Simulation summary

Compound, Symmetry, System, Theory, Volume [Å³/atom]
CdZnS2, P3m1, +1% uniaxial strain along [0001], PET-OMAD-S (machine-learned potential), 22
NbRu11, R32, -, GFN1-xTB (tight binding), 14